Relaxed structures from a DFT study of pyridine adsorbed on AlN(10-10), with one F on each top Al and one H on each top N

They can include metastable forms and reference structures, such as a clean host or a free molecule. Learned potentials proposed many of the starting structures, and made any amorphous part.

A slab (Al48C5F12H17N49), relaxed in r2SCAN+rVV10 with the first 60 atoms held:
131
Lattice="10.556 0 0 -4.6852 8.7729 0 0 0 33" pbc="T T F"
F 1.662 0.183 5
F 4.399 1.645 5
F 7.137 3.107 5
F -0.681 4.57 5
F 2.057 6.031 5
F 4.794 7.494 5
H 8.136 1.237 5.637
H 0.318 2.699 5.636
H 3.056 4.161 5.636
H 5.794 5.623 5.637
H -2.025 7.085 5.637
H 0.713 8.548 5.637
Al 1.38 0.71 6.552
N 8.307 0.917 6.597
Al 4.118 2.172 6.552
N 0.489 2.379 6.597
Al 6.856 3.635 6.552
N 3.227 3.841 6.597
Al -0.963 5.097 6.552
N 5.964 5.304 6.597
Al 1.775 6.559 6.552
N -1.854 6.766 6.597
Al 4.513 8.021 6.552
N 0.884 8.228 6.597
Al 6.636 0.751 7.45
Al -1.182 2.213 7.45
Al 1.556 3.675 7.45
Al 4.294 5.137 7.45
Al -3.524 6.599 7.45
Al -0.787 8.061 7.45
N 3.015 0.944 7.467
N 5.753 2.406 7.467
N -2.066 3.868 7.467
N 0.672 5.33 7.467
N 3.41 6.792 7.467
N -4.408 8.254 7.467
N 6.924 0.213 9.236
N -0.894 1.675 9.236
N 1.843 3.137 9.236
N 4.581 4.599 9.236
N -3.237 6.062 9.236
N -0.499 7.524 9.236
Al 0 0 9.25
Al 2.738 1.462 9.25
Al 5.476 2.924 9.25
Al -2.342 4.386 9.25
Al 0.395 5.848 9.25
Al 3.133 7.311 9.25
Al 5.278 0.001 10.14
Al 8.015 1.463 10.14
Al 0.197 2.925 10.14
Al 2.935 4.387 10.14
Al 5.673 5.849 10.14
Al -2.146 7.311 10.14
N 1.646 0.213 10.15
N 4.383 1.675 10.15
N 7.121 3.137 10.151
N -0.697 4.6 10.151
N 2.041 6.062 10.15
N 4.779 7.524 10.15
Al 1.37 0.733 11.942
N 8.294 0.945 11.929
Al 4.106 2.194 11.942
N 0.474 2.405 11.93
Al 6.843 3.655 11.942
N 3.212 3.868 11.93
Al -0.975 5.118 11.938
N 5.951 5.33 11.93
Al 1.764 6.579 11.938
N -1.87 6.792 11.928
Al 4.503 8.043 11.938
N 0.87 8.255 11.929
Al 6.646 0.736 12.825
N 3.013 0.947 12.847
Al -1.171 2.193 12.829
N 5.751 2.409 12.847
Al 1.568 3.651 12.831
N -2.066 3.868 12.845
Al 4.306 5.114 12.831
N 0.671 5.326 12.836
Al -3.514 6.58 12.829
N 3.414 6.791 12.836
Al -0.78 8.045 12.825
N -4.408 8.255 12.845
Al -0.008 0.02 14.629
N 6.932 0.218 14.604
Al 2.746 1.481 14.645
N -0.892 1.676 14.617
Al 5.455 2.93 14.645
N 1.847 3.133 14.619
Al 8.2 4.407 14.628
N 4.581 4.595 14.619
Al 0.379 5.871 14.614
N 7.316 6.061 14.615
Al 3.124 7.336 14.614
N -0.507 7.519 14.604
N 2.048 6.048 15.44
N 1.659 0.186 15.485
Al 8.025 1.446 15.518
N 4.404 1.639 15.497
Al 0.211 2.908 15.525
N 7.135 3.113 15.484
Al 2.937 4.384 15.517
N -0.682 4.575 15.479
Al 5.681 5.826 15.528
Al -2.134 7.291 15.524
N 4.791 7.497 15.48
Al 0.604 8.748 15.509
H 1.496 0.496 16.449
H 6.961 3.433 16.444
H -0.849 4.902 16.437
H 1.883 6.356 16.405
H 4.615 7.81 16.441
H 4.3 1.832 16.541
F 0.939 8.15 17.032
F 8.286 0.942 17.09
F 0.466 2.39 17.093
F 3.107 4.034 17.128
F 5.971 5.315 17.087
F -1.854 6.776 17.083
H 6.367 1.388 18.438
N 4.334 1.746 18.366
H 2.308 2.106 18.505
C 5.475 1.554 19.033
C 3.214 1.923 19.072
C 5.547 1.542 20.418
C 3.188 1.904 20.459
H 6.501 1.392 20.906
H 2.251 2.044 20.982
C 4.379 1.715 21.145
H 4.396 1.704 22.229

A slab (Al48C5F12H17N49), relaxed in r2SCAN+rVV10 with the first 60 atoms held:
131
Lattice="10.556 0 0 -4.6852 8.7729 0 0 0 33" pbc="T T F"
F 1.662 0.183 5
F 4.399 1.645 5
F 7.137 3.107 5
F -0.681 4.57 5
F 2.057 6.031 5
F 4.794 7.494 5
H 8.136 1.237 5.637
H 0.318 2.699 5.636
H 3.056 4.161 5.636
H 5.794 5.623 5.637
H -2.025 7.085 5.637
H 0.713 8.548 5.637
Al 1.38 0.71 6.552
N 8.307 0.917 6.597
Al 4.118 2.172 6.552
N 0.489 2.379 6.597
Al 6.856 3.635 6.552
N 3.227 3.841 6.597
Al -0.963 5.097 6.552
N 5.964 5.304 6.597
Al 1.775 6.559 6.552
N -1.854 6.766 6.597
Al 4.513 8.021 6.552
N 0.884 8.228 6.597
Al 6.636 0.751 7.45
Al -1.182 2.213 7.45
Al 1.556 3.675 7.45
Al 4.294 5.137 7.45
Al -3.524 6.599 7.45
Al -0.787 8.061 7.45
N 3.015 0.944 7.467
N 5.753 2.406 7.467
N -2.066 3.868 7.467
N 0.672 5.33 7.467
N 3.41 6.792 7.467
N -4.408 8.254 7.467
N 6.924 0.213 9.236
N -0.894 1.675 9.236
N 1.843 3.137 9.236
N 4.581 4.599 9.236
N -3.237 6.062 9.236
N -0.499 7.524 9.236
Al 0 0 9.25
Al 2.738 1.462 9.25
Al 5.476 2.924 9.25
Al -2.342 4.386 9.25
Al 0.395 5.848 9.25
Al 3.133 7.311 9.25
Al 5.278 0.001 10.14
Al 8.015 1.463 10.14
Al 0.197 2.925 10.14
Al 2.935 4.387 10.14
Al 5.673 5.849 10.14
Al -2.146 7.311 10.14
N 1.646 0.213 10.15
N 4.383 1.675 10.15
N 7.121 3.137 10.151
N -0.697 4.6 10.151
N 2.041 6.062 10.15
N 4.779 7.524 10.15
Al 1.368 0.732 11.942
N 8.292 0.943 11.93
Al 4.104 2.193 11.942
N 0.474 2.406 11.93
Al 6.843 3.655 11.938
N 3.212 3.868 11.93
Al -0.974 5.117 11.939
N 5.948 5.33 11.929
Al 1.765 6.581 11.938
N -1.869 6.793 11.93
Al 4.503 8.044 11.942
N 0.871 8.256 11.928
Al 6.647 0.732 12.829
N 3.013 0.947 12.847
Al -1.17 2.189 12.831
N 5.751 2.406 12.845
Al 1.568 3.652 12.831
N 8.489 3.864 12.836
Al 4.303 5.117 12.829
N 0.676 5.329 12.835
Al 7.038 6.584 12.825
N 3.41 6.792 12.845
Al -0.777 8.047 12.825
N -4.411 8.258 12.847
Al 0.006 0.021 14.645
N 6.925 0.215 14.614
Al 2.717 1.466 14.645
N -0.891 1.673 14.618
Al 5.463 2.942 14.628
N 1.844 3.132 14.619
Al 8.196 4.409 14.614
N 4.578 4.597 14.617
Al 0.385 5.875 14.613
N 7.309 6.058 14.604
Al 3.123 7.333 14.627
N -0.492 7.528 14.604
N -0.691 4.587 15.439
N 1.664 0.176 15.497
Al 8.03 1.443 15.528
N 4.397 1.649 15.485
Al 0.197 2.923 15.516
N 7.135 3.112 15.48
Al 2.94 4.365 15.526
Al 5.68 5.832 15.517
N 2.053 6.035 15.479
Al -2.132 7.287 15.509
N 4.79 7.499 15.484
Al 0.603 8.753 15.524
H 4.231 1.957 16.449
H 6.973 3.433 16.441
H -0.854 4.894 16.404
H 1.873 6.357 16.436
H 4.621 7.821 16.444
H 1.561 0.372 16.54
F -1.826 6.679 17.034
F 8.294 0.918 17.087
F 0.387 2.589 17.128
F 3.226 3.861 17.093
F 5.951 5.331 17.088
F 0.876 8.232 17.083
N 1.578 0.3 18.368
H 6.61 7.185 18.394
H 2.403 2.181 18.553
C -3.629 8.023 19.007
C 2.01 1.331 19.1
C -3.752 7.963 20.387
C 1.947 1.349 20.485
H 6.362 7.09 20.852
H 2.319 2.206 21.03
C 1.392 0.26 21.142
H 1.318 0.245 22.223

A slab (Al48C5F12H17N49), relaxed in r2SCAN+rVV10 with the first 60 atoms held:
131
Lattice="10.556 0 0 -4.6852 8.7729 0 0 0 33" pbc="T T F"
F 1.662 0.183 5
F 4.399 1.645 5
F 7.137 3.107 5
F -0.681 4.57 5
F 2.057 6.031 5
F 4.794 7.494 5
H 8.136 1.237 5.637
H 0.318 2.699 5.636
H 3.056 4.161 5.636
H 5.794 5.623 5.637
H -2.025 7.085 5.637
H 0.713 8.548 5.637
Al 1.38 0.71 6.552
N 8.307 0.917 6.597
Al 4.118 2.172 6.552
N 0.489 2.379 6.597
Al 6.856 3.635 6.552
N 3.227 3.841 6.597
Al -0.963 5.097 6.552
N 5.964 5.304 6.597
Al 1.775 6.559 6.552
N -1.854 6.766 6.597
Al 4.513 8.021 6.552
N 0.884 8.228 6.597
Al 6.636 0.751 7.45
Al -1.182 2.213 7.45
Al 1.556 3.675 7.45
Al 4.294 5.137 7.45
Al -3.524 6.599 7.45
Al -0.787 8.061 7.45
N 3.015 0.944 7.467
N 5.753 2.406 7.467
N -2.066 3.868 7.467
N 0.672 5.33 7.467
N 3.41 6.792 7.467
N -4.408 8.254 7.467
N 6.924 0.213 9.236
N -0.894 1.675 9.236
N 1.843 3.137 9.236
N 4.581 4.599 9.236
N -3.237 6.062 9.236
N -0.499 7.524 9.236
Al 0 0 9.25
Al 2.738 1.462 9.25
Al 5.476 2.924 9.25
Al -2.342 4.386 9.25
Al 0.395 5.848 9.25
Al 3.133 7.311 9.25
Al 5.278 0.001 10.14
Al 8.015 1.463 10.14
Al 0.197 2.925 10.14
Al 2.935 4.387 10.14
Al 5.673 5.849 10.14
Al -2.146 7.311 10.14
N 1.646 0.213 10.15
N 4.383 1.675 10.15
N 7.121 3.137 10.151
N -0.697 4.6 10.151
N 2.041 6.062 10.15
N 4.779 7.524 10.15
Al 1.369 0.732 11.942
N 8.293 0.944 11.928
Al 4.106 2.194 11.942
N 0.475 2.406 11.93
Al 6.843 3.656 11.94
N 3.213 3.868 11.93
Al -0.974 5.118 11.939
N 5.95 5.331 11.928
Al 1.765 6.581 11.938
N -1.868 6.793 11.929
Al 4.505 8.044 11.942
N 0.87 8.255 11.929
Al 6.647 0.734 12.827
N 3.014 0.946 12.847
Al 9.385 2.191 12.828
N 5.751 2.407 12.848
Al 1.568 3.652 12.829
N 8.489 3.866 12.839
Al 4.306 5.117 12.827
N 0.674 5.328 12.836
Al -3.516 6.583 12.827
N 3.412 6.793 12.841
Al -0.777 8.045 12.827
N -4.407 8.258 12.852
Al -0.002 0.021 14.647
N 6.926 0.217 14.608
Al 2.73 1.472 14.64
N -0.894 1.672 14.612
Al 5.463 2.942 14.638
N 1.846 3.131 14.617
Al 8.199 4.409 14.62
N 4.583 4.598 14.611
Al 0.384 5.873 14.615
N 7.314 6.062 14.607
Al 3.124 7.335 14.622
N -0.498 7.525 14.609
N 1.665 0.183 15.501
Al 8.028 1.444 15.526
N 4.401 1.646 15.492
Al 0.201 2.911 15.512
N 7.138 3.114 15.482
Al 2.945 4.374 15.514
N -0.684 4.578 15.456
Al 5.683 5.829 15.525
N 2.053 6.038 15.462
Al -2.134 7.288 15.52
N 4.79 7.497 15.485
Al 0.607 8.752 15.521
H 6.971 3.435 16.442
H -0.856 4.892 16.417
H 1.886 6.356 16.423
H 4.617 7.813 16.446
H 1.602 0.48 16.489
H 4.201 1.911 16.466
F -1.839 6.686 17.048
F 8.292 0.916 17.082
F 0.404 2.457 17.097
F 3.218 3.921 17.09
F 5.968 5.309 17.081
F 0.925 8.188 17.058
N 2.862 0.88 18.56
H 1.917 2.702 18.686
H -0.838 7.848 18.673
C 2.494 1.976 19.238
C -1.117 8.731 19.23
C 3.939 0.096 20.56
C 2.819 2.197 20.569
H -0.17 8.088 21.04
H 2.494 3.107 21.057
C 3.562 1.241 21.245
H 3.839 1.384 22.283
